| crystal | symmetry | system | functional | result | experiment |
|---|---|---|---|---|---|
| Y2SiCrO8 | No. 82 | at 6 GPa | DFT (r2SCAN) | absorption edge at α = 10 μm⁻¹ 2.091 eV; reflectance R at λ = 589 nm 21.47 %; index of refraction n for 589 nm light 2.624; imaginary refractive index (589 nm) 0.483; index of refraction n for 193 nm light 2.129; imaginary refractive index (193 nm) 0.473 | - |
| K2CaPbI6 | No. 225 | - | hybrid DFT (HSE06) | absorption edge at α = 10 μm⁻¹ 4.074 eV; reflectance R at λ = 589 nm 10.91 %; index of refraction n for 589 nm light 1.986; imaginary refractive index (589 nm) 0.000; index of refraction n for 193 nm light 1.600; imaginary refractive index (193 nm) 1.229 | - |
| coesite (SiO2) | - | -1% (100) biaxial strain | evGW0@r2SCAN | absorption edge at α = 10 μm⁻¹ 10.93 eV; reflectance R at λ = 589 nm 4.079 %; index of refraction n for 589 nm light 1.506; imaginary refractive index (589 nm) 0.000; index of refraction n for 193 nm light 1.573; imaginary refractive index (193 nm) 0.000 | unstrained SiO2 (coesite, C2/c): refractive index = 1.596 (single value) |
| Ga8N2AsP3Sb2 | No. 5 | - | evGW0@PBEsol | absorption edge at α = 10 μm⁻¹ 2.435 eV; reflectance R at λ = 589 nm 34.69 %; index of refraction n for 589 nm light 3.855; imaginary refractive index (589 nm) 0.198; index of refraction n for 193 nm light 1.916; imaginary refractive index (193 nm) 2.547 | - |
| Mg2Sn3ZnO6 | Pm | - | hybrid DFT (HSE06) | absorption edge at α = 10 μm⁻¹ 2.632 eV; reflectance R at λ = 589 nm 19.03 %; index of refraction n for 589 nm light 2.547; imaginary refractive index (589 nm) 0.007; index of refraction n for 193 nm light 1.999; imaginary refractive index (193 nm) 1.197 | - |
| LiHfPtGa | No. 216 | - | hybrid DFT (HSE06) | absorption edge at α = 10 μm⁻¹ 2.585 eV; reflectance R at λ = 589 nm 39.91 %; index of refraction n for 589 nm light 4.431 | - |
| KCN | Cc | at 1 GPa | mTASK | absorption edge at α = 10 μm⁻¹ 8.481 eV; reflectance R at λ = 589 nm 3.068 %; index of refraction n for 589 nm light 1.425; imaginary refractive index (589 nm) 0.000; index of refraction n for 193 nm light 1.549; imaginary refractive index (193 nm) 0.000 | KCN (cubic, Fm-3m) at ambient pressure: refractive index = 1.41 (at 589 nm) |
| Fr2NaLiSe2 | P-4m2 | - | sX-LDA | absorption edge at α = 10 μm⁻¹ 3.388 eV; reflectance R at λ = 589 nm 15.57 %; index of refraction n for 589 nm light 2.303; imaginary refractive index (589 nm) 0.000; index of refraction n for 193 nm light 1.549; imaginary refractive index (193 nm) 1.312 | - |
| kesterite-type ZnCu2GeSe4 | - | - | SOGGA | absorption edge at α = 10 μm⁻¹ 1.162 eV; reflectance R at λ = 589 nm 26.82 %; index of refraction n for 589 nm light 2.899; imaginary refractive index (589 nm) 0.803; index of refraction n for 193 nm light 1.978; imaginary refractive index (193 nm) 2.122 | - |
| BaZrF6 | No. 225 | -2.25% (110) biaxial strain | DFT (PBEsol) | absorption edge at α = 10 μm⁻¹ 7.468 eV; reflectance R at λ = 589 nm 3.273 %; index of refraction n for 589 nm light 1.442; imaginary refractive index (589 nm) 0.000; index of refraction n for 193 nm light 1.663; imaginary refractive index (193 nm) 0.000 | - |
| TiSeS4 | No. 10 | -1.2% (100) biaxial strain | r2SCAN0 | absorption edge at α = 10 μm⁻¹ 2.003 eV; reflectance R at λ = 589 nm 49.10 %; index of refraction n for 589 nm light 5.543; imaginary refractive index (589 nm) 0.864; index of refraction n for 193 nm light 1.472; imaginary refractive index (193 nm) 2.991 | - |
| Li2HfSSe2 | No. 12 | - | DFT (PBEsol) | absorption edge at α = 10 μm⁻¹ 1.926 eV; reflectance R at λ = 589 nm 32.92 %; index of refraction n for 589 nm light 3.550; imaginary refractive index (589 nm) 0.684; index of refraction n for 193 nm light 1.996; imaginary refractive index (193 nm) 1.832 | - |
| SnGaSiN3 | No. 9 | - | SCAN+rVV10 | absorption edge at α = 10 μm⁻¹ 2.618 eV; reflectance R at λ = 589 nm 25.21 %; index of refraction n for 589 nm light 3.017; imaginary refractive index (589 nm) 0.000; index of refraction n for 193 nm light 2.260; imaginary refractive index (193 nm) 1.402 | - |
| TlTaF8 | Amm2 | - | evGW0@r2SCAN | absorption edge at α = 10 μm⁻¹ 6.605 eV; reflectance R at λ = 589 nm 5.004 %; index of refraction n for 589 nm light 1.576; imaginary refractive index (589 nm) 0.000; index of refraction n for 193 nm light 1.804; imaginary refractive index (193 nm) 0.133 | - |
| TlI-type SnS | - | under uniaxial strain of -1.6% in the [010] direction | TASK | absorption edge at α = 10 μm⁻¹ 1.890 eV; reflectance R at λ = 589 nm 41.30 %; index of refraction n for 589 nm light 4.371; imaginary refractive index (589 nm) 0.966; index of refraction n for 193 nm light 1.331; imaginary refractive index (193 nm) 2.097 | unstrained SnS (orthorhombic): refractive index = 3.6 (single crystal, infrared, extrapolated to zero wavelength, excluding lattice and free-carrier parts, infrared reflection) |
| N | No. 71 | at 1.5 GPa | TASK | absorption edge at α = 10 μm⁻¹ 9.069 eV; reflectance R at λ = 589 nm 2.866 %; index of refraction n for 589 nm light 1.408; imaginary refractive index (589 nm) 0.000; index of refraction n for 193 nm light 1.516; imaginary refractive index (193 nm) 0.000 | N2 (solid) at ambient pressure: refractive index = 1.22 (at 488 nm, 60 K) |